- one Mo atom filling a monovacancy 1.2 Å beneath the Cu(110) surface: BEEF-vdW on rescaled rev-vdW-DF2 geometries (remark: the same calculation in rev-vdW-DF2 missed its lab check on pure metals) substitution energy (Mo taken from solid Mo, Cu returned to solid Cu) 1.88 eV, segregation energy (from the like site 3.7 Å deep, negative if this site is favored) 0.12 eV
- As substituting for one Co atom at a depth of 3.8 Å in Co/Si-terminated CoSi$_2$(110): r2SCAN+rVV10 on rescaled rev-vdW-DF2 geometries (remark: the same calculation in rev-vdW-DF2 missed its lab check on pure metals) substitution energy (As taken from gaseous AsH3 minus 3/2 H2, Co returned to ferromagnetic solid Co) 1.63 eV
- Pt substituting for one Si atom at a depth of 0.4 Å in Si-terminated ZrSi$_2$(021), axes c < a < b, Pt relaxes off the site: RPBE on rescaled rev-vdW-DF2 geometries (remark: the same calculation in rev-vdW-DF2 missed its lab check on pure metals) substitution energy (Pt taken from solid Pt, Si returned to solid Si) -1.37 eV, segregation energy (from the like site 5.3 Å deep, negative if this site is favored) -1.23 eV
- Ge_Ti substitutional defect in amorphous TiN, sample mean, one value per site: DFT-r2SCAN (remark: not checked against measurements; a learned potential made the glass) substitution energy (against bulk Ge and bulk Ti) 4.29 eV
- one Ga atom filling a single Si vacancy in the top atomic layer of the Si-terminated (011) facet of PtSi, unit cell with b < a < c: RPBE on rescaled rev-vdW-DF2 geometries (remark: the same calculation in rev-vdW-DF2 missed its lab check on pure metals) substitution energy (Ga taken from gaseous GaH3 minus 3/2 H2, Si returned to solid Si) -1.49 eV, segregation energy (from the like site 5.1 Å deep, negative if this site is favored) -0.14 eV
- one Pt atom filling a monovacancy 3.0 Å beneath the Ru(10$\bar{1}$0) surface: rev-vdW-DF2 (remark: this method missed its lab check on pure metals) substitution energy (Pt taken from solid Pt, Ru returned to solid Ru) 0.13 eV, segregation energy (from the like site 4.6 Å deep, negative if this site is favored) 0.19 eV
- P_Mo defect 1.2 Å beneath the Si-terminated hexagonal MoSi$_2$(10$\bar{1}$1) surface, off-site relaxation of P: RPBE on rescaled rev-vdW-DF2 geometries (remark: the same calculation in rev-vdW-DF2 missed its lab check on pure metals; a host atom moved far off its site) substitution energy (P taken from gaseous PH3 minus 3/2 H2, Mo returned to solid Mo) 1.74 eV, segregation energy (from the like site 4.6 Å deep, negative if this site is favored) -2.62 eV
- B replacing one Ni atom in the topmost atomic layer of the Ni-terminated (100) surface of δ-Ni$_2$Si, unit cell with b < a < c: r2SCAN+rVV10 on rescaled rev-vdW-DF2 geometries (remark: the same calculation in rev-vdW-DF2 missed its lab check on pure metals; the clean slab may be magnetic) substitution energy (B taken from gaseous BH3 minus 3/2 H2, Ni returned to ferromagnetic solid Ni) -0.34 eV
- Pd in place of one Al atom in the top plane of the Al-terminated RuAl(100) surface: RPBE on rescaled rev-vdW-DF2 geometries (remark: the same calculation in rev-vdW-DF2 missed its lab check on pure metals) substitution energy (Pd taken from solid Pd, Al returned to solid Al) 1.02 eV, segregation energy (from the like site 5.8 Å deep, negative if this site is favored) -1.24 eV
- single Cl-for-Ti substitution 4.0 Å under the terminating Al plane of Al$_3$Ti(110), off-site relaxation of Cl: BEEF-vdW on rescaled rev-vdW-DF2 geometries (remark: the same calculation in rev-vdW-DF2 missed its lab check on pure metals) substitution energy (Cl taken from gaseous HCl minus ½ H2, Ti returned to solid Ti) 3.32 eV
- one Br atom filling a monovacancy 3.8 Å beneath the Ir(100) surface: RPBE on rescaled rev-vdW-DF2 geometries (remark: the same calculation in rev-vdW-DF2 missed its lab check on pure metals; the real surface reconstructs, unlike this one) substitution energy (Br taken from gaseous HBr minus ½ H2, Ir returned to solid Ir) 5.34 eV
- ruthenium substituting for a single rhodium atom 0.5 Å beneath the silicon-terminated (011) surface of RhSi in the MnP structure, unit cell with b < a < c: r2SCAN+rVV10 on rescaled rev-vdW-DF2 geometries (remark: the same calculation in rev-vdW-DF2 missed its lab check on pure metals) substitution energy (Ru taken from solid Ru, Rh returned to solid Rh) 0.89 eV, segregation energy (from the like site 3.3 Å deep, negative if this site is favored) 0.29 eV
- Mg substituting for one Co atom at a depth of 4.1 Å in Al/Co-terminated CoAl(110): r2SCAN+rVV10 on rescaled rev-vdW-DF2 geometries (remark: the same calculation in rev-vdW-DF2 missed its lab check on pure metals; the slab may have a lower magnetic state) substitution energy (Mg taken from solid Mg, Co returned to ferromagnetic solid Co) 2.54 eV
- W in place of one Ti atom 0.2 Å below the TiN(100) surface: rev-vdW-DF2 (remark: this method missed its lab check on pure metals) substitution energy (W taken from solid W, Ti returned to solid Ti) 3.34 eV, segregation energy (from the like site 4.2 Å deep, negative if this site is favored) -0.22 eV
- one N atom filling a single W vacancy 3.1 Å beneath the Si-terminated (112) facet of tetragonal-phase WSi$_2$, off-site relaxation of N: RPBE on rescaled rev-vdW-DF2 geometries (remark: the same calculation in rev-vdW-DF2 missed its lab check on pure metals; metastable, as a structure with a displaced host atom lies lower) substitution energy (N taken from gaseous NH3 minus 3/2 H2, W returned to solid W) 3.67 eV, segregation energy (from the like site 5.1 Å deep, negative if this site is favored) -1.16 eV
- stepped Mo(321) slab with one Sn-for-Mo substitution in its topmost atomic plane: rev-vdW-DF2 (remark: this method missed its lab check on pure metals) substitution energy (Sn taken from solid α-Sn, Mo returned to solid Mo) -1.97 eV, segregation energy (from the like site 4.0 Å deep, negative if this site is favored) -2.69 eV